transition-state theory on r²SCAN+rVV10 (no better than guessing on published processes) run on bare Cu(111) versus amorphous SiO2 with 4.1 OH per nm², initial uptake of TaCl5 after the inhibitor (dimethylamino)trimethylsilane (100 Pa; a full layer wherever it stays), precursor at 10 Pa (remark: this method missed its lab check on sticking probabilities; first steps on ideal surfaces, not a film's selectivity; one patch of a glass that a learned potential made; the slab has a lower form; this approach missed its lab check on selectivity) finished: log10 of the relative uptake rate on Cu(111) versus SiO2 at 250 °C = 13.7